First-principles data

We ran evGW0 on BeGeB₂P₄ [I4̄] and found that its theoretical electronic band gap is 1.41 eV.
When Be₂TeSe [I4̄2d] is calculated with HSE06+D3, the theoretical electronic band gap is 2.82 eV.